DFT-r2SCAN run on lanthanum yttrium phosphide LaY3P4 (Cmmm, no. 65) finished: number of electrons in occupied 5d states per La atom = 2.0, number of electrons in occupied 4f states per La atom = 0.2, occupied La 4f band center relative to the Fermi level = -1.48 eV, number of electrons in occupied 4d states per Y atom = 1.9, number of electrons in occupied 3p states per P atom = 4.0, occupied P 3p band center relative to the Fermi level = -1.99 eV
DFT-r2SCAN run on zirconium tantalum boride ZrTaB3 (Cmcm, no. 63) finished: number of electrons in occupied 4d states per Zr atom = 3.0, occupied Zr 4d band center relative to the Fermi level = -3.86 eV, number of electrons in occupied 5d states per Ta atom = 3.9, occupied Ta 5d band center relative to the Fermi level = -3.31 eV, number of electrons in occupied 2p states per B atom = 2.5, occupied B 2p band center relative to the Fermi level = -4.80 eV
r2SCAN+rVV10 run on Ba5Sb5As2 (C2/m, no. 12) finished: number of electrons in occupied 4s states per As atom = 1.8, occupied As 4s band center relative to the Fermi level = -10.84 eV, number of electrons in occupied 4p states per As atom = 3.8, occupied As 4p band center relative to the Fermi level = -3.14 eV
DFT-r2SCAN run on BaSrAuGe2Si (Fmmm, no. 69) finished: number of electrons in occupied 4p states per Ge atom = 3.4, occupied Ge 4p band center relative to the Fermi level = -2.97 eV, number of electrons in occupied 3p states per Si atom = 3.4, occupied Si 3p band center relative to the Fermi level = -3.00 eV
DFT-r2SCAN run on hafnium cobalt ruthenium boride Hf2CoRu5B2 (P4/mbm, no. 127) finished: number of electrons in occupied 5d states per Hf atom = 2.8, occupied Hf 5d band center relative to the Fermi level = -2.93 eV, number of electrons in occupied 3d states per Co atom = 7.4, occupied Co 3d band center relative to the Fermi level = -3.45 eV, number of electrons in occupied 4d states per Ru atom = 7.3, occupied Ru 4d band center relative to the Fermi level = -2.78 eV
r2SCAN+rVV10 run on C10H10AgN3O5 (P-1, no. 2) finished: number of electrons in occupied 4d states per Ag atom = 9.8, DOS-weighted average of E − E_VBM over occupied Ag 4d states = -1.94 eV, number of electrons in occupied 2p states per C atom = 2.8, DOS-weighted average of E − E_VBM over occupied C 2p states = -5.45 eV, number of electrons in occupied 2p states per O atom = 4.6, DOS-weighted average of E − E_VBM over occupied O 2p states = -4.40 eV
DFT-r2SCAN run on CmB3O6 (C2/c) finished: number of electrons in occupied 2p states per O atom = 4.9, DOS-weighted average of E − E_VBM over occupied O 2p states = -3.67 eV
DFT-r2SCAN run on cesium gadolinium vanadium oxide Cs3GdV2O8 (P-3m1, no. 164) finished: number of electrons in occupied 5p states per Cs atom = 5.9, DOS-weighted average of E − E_VBM over occupied Cs 5p states = -6.38 eV, number of electrons in occupied 5d states per Gd atom = 1.2, DOS-weighted average of E − E_VBM over occupied Gd 5d states = -2.38 eV, number of electrons in occupied 4f states per Gd atom = 7.1, DOS-weighted average of E − E_VBM over occupied Gd 4f states = -2.06 eV
r2SCAN+U run on potassium plutonium fluoride K3PuF6 (P21/c, no. 14) finished: number of electrons in occupied 2p states per F atom = 5.6, DOS-weighted average of E − E_VBM over occupied F 2p states = -5.04 eV
DFT-r2SCAN run on CdGeO3 perovskite (Pnma) finished: number of electrons in occupied 4d states per Cd atom = 9.9, DOS-weighted average of E − E_VBM over occupied Cd 4d states = -6.34 eV, number of electrons in occupied 4s states per Ge atom = 0.6, DOS-weighted average of E − E_VBM over occupied Ge 4s states = -8.10 eV, number of electrons in occupied 4p states per Ge atom = 1.0, DOS-weighted average of E − E_VBM over occupied Ge 4p states = -5.19 eV
DFT-r2SCAN run on Sr-Ag-Zn-In compound SrAg2ZnIn (Imm2, no. 44) finished: number of electrons in occupied 4d states per Ag atom = 9.9, occupied Ag 4d band center relative to the Fermi level = -5.01 eV, number of electrons in occupied 3d states per Zn atom = 10, occupied Zn 3d band center relative to the Fermi level = -7.49 eV, number of electrons in occupied 5s states per In atom = 1.6, occupied In 5s band center relative to the Fermi level = -5.44 eV
r2SCAN+rVV10 run on rubidium calcium tin sulfide Rb2CaSn2S4 (C2/m, no. 12) finished: number of electrons in occupied 4p states per Rb atom = 6.0, DOS-weighted average of E − E_VBM over occupied Rb 4p states = -11.98 eV, number of electrons in occupied 5s states per Sn atom = 1.6, DOS-weighted average of E − E_VBM over occupied Sn 5s states = -6.51 eV, number of electrons in occupied 5p states per Sn atom = 2.1, number of electrons in occupied 3p states per S atom = 5.0